Computed values

formula; case; method; remark; result
dissociation of adsorbed CHCHCHCC into adsorbed CHCHCC and CH on the Al-terminated Ni2Al3(10-11) surface; -; RPBE//rev-vdW-DF2; not checked against measurements; ΔE_rxn (species adsorbed separately) -0.55 eV
reaction Si2H6* → SiH3SiH2* + H* on Si-terminated IrSi(011) (axes b < a < c) precovered with 4.4 PF3 per nm²; A = 1.57 nm²; r2SCAN+rVV10//rev-vdW-DF2; "not checked against measurements; the surface itself rearranges; a bond is so stretched that an adsorbate may be little more than its pieces"; ΔE_rxn (species adsorbed separately) -1.05 eV
amorphous SiO2 with 4.1 OH per nm²; "reaction O-H* + O-Pd(acac)* → (O)2Pd* + Hacac (later ligand exchange; following O-H* + Pd(acac)2 → O-Pd(acac)* + Hacac; the grafted Pd is bonded to one O and one OH of the surface), 1.45 nm² cell"; r2SCAN+rVV10; "not checked against measurements; may be largely strain; one patch of a glass that a learned potential made; the initial surface has a lower form"; "energy of the separated products relative to the initial state 3.50 eV; E_adsorbed products − E_reactants, before desorption 0.72 eV"
amorphous Ga2O3; reaction Ga-O + HCl → Ga-Cl + H-O of one molecule with one Ga-O bond, at one 2.01 Å bond picked as typical, with the attacked Ga bonded to 6 O, and the leaving O to 3 Ga at angles of 107° and 131° to the bond; PBE0-D3(BJ) on r2SCAN+rVV10 geometries; "the same calculation in r2SCAN+rVV10 missed its lab check on reaction energies; a learned potential made the glass; other bonds change too; the search is unsure in glasses with a metal; the molecule falls apart with no barrier"; energy of reaction from the separated gas molecule and glass, negative when energetically favored 0.72 eV
Y2O3 with an amorphous structure; reaction Y-O + HBr → Y-Br + H-O of one molecule with one Y-O bond, at one representative 2.45 Å Y–O bond, attacked Y coordinated by 7 O, leaving O by 4 Y at 88°, 91° and 141° to that bond; PBE0-D3(BJ) on r2SCAN+rVV10 geometries; "the same calculation in r2SCAN+rVV10 missed its lab check on reaction energies; a learned potential made the glass; other bonds change too; the search is unsure in glasses with a metal; the molecule falls apart with no barrier; the attacked bond doesn't fully break"; energy of reaction from the separated gas molecule and glass, negative when energetically favored -0.99 eV
amorphous As2Se3; reaction As-Se + HCl → As-Cl + H-Se of one molecule with one As-Se bond, at one 2.4 Å bond picked as typical, with the attacked As bonded to 3 Se, and the leaving Se to 1 Se and 1 As at an angle of 97° to the bond; r2SCAN+rVV10; "this method missed its lab check on reaction energies; a learned potential made the glass; includes a lasting rearrangement of the glass"; energy of reaction from the separated gas molecule and glass, negative when energetically favored 0.30 eV
(110) surface of RuAl with 4.0 terrace Cl per nm²; etch step *RuCl2 + *Cl → RuCl3(g) (the Ru is an adatom, and takes Cl from the terrace), cell area 1.00 nm²; r2SCAN+rVV10; "not checked against measurements; its electronic state is in doubt; r2SCAN+rVV10's magnetism here may be an artefact; the open-shell product is less sure"; "ΔE to the separated products 5.23 eV; energy to desorb the gaseous product 4.36 eV; energy to desorb the gaseous product from its lowest-energy adsorbed form found 4.72 eV"
hydroxylated anatase TiO2(001), with 4.7 terminal OH per nm²; "reaction O-H* + O-Ti(NEt2)3* → (O)2Ti(NEt2)2* + HNEt2 (later ligand exchange; following O-H* + Ti(NEt2)4 → O-Ti(NEt2)3* + HNEt2; the grafted Ti is bonded to one O of the surface), 1.28 nm² cell"; rev-vdW-DF2//r2SCAN+rVV10; not checked against measurements; reaction energy to separated products at the most favorable site found -0.20 eV
reaction HfH(cyclo[CCHCHCHCH])Cl* → HfHCl* + cyclo[CCHCHCHCH]* on Hf/N-terminated HfN(100); -; rev-vdW-DF2; this method puts whole depositions too far uphill; ΔE_rxn (species adsorbed separately) 1.58 eV
reaction CH2C* → CH2* + C* on Al/Cu-terminated η2-CuAl(001) (axes b < c < a); -; rev-vdW-DF2; not checked against measurements; ΔE_rxn (species adsorbed separately) 0.24 eV
amorphous LaAlO3; reaction Al-O + HF → Al-F + H-O of one molecule with one Al-O bond, mean over 2 typical bonds; rev-vdW-DF2 on r2SCAN+rVV10 geometries; "the same calculation in r2SCAN+rVV10 missed its lab check on reaction energies; a learned potential made the glass; the search is unsure in glasses with a metal; many such bonds gave no path; at some sites the attacked bond doesn't fully break; at some sites it includes a lasting rearrangement of the glass"; energy of reaction from the separated gas molecule and glass, negative when energetically favored -0.35 eV
N–O bond cleavage in adsorbed NO, leaving N* and O*, on NiAl(100) with Al termination; -; RPBE//rev-vdW-DF2; not checked against measurements; ΔE_rxn (species adsorbed separately) -2.63 eV